Calculated properties

| Formula | Space group | Theory | Remark | Enthalpy of mixing ΔH_mix from the Pmn21 end members BeSiP₂ and BeSiAs₂ [meV atom⁻¹] |
|---|---|---|---|---|
| Be2Si2AsP3 | Pm | LDA | doubtful: it includes the strain energy of another functional's geometry | 4.789 |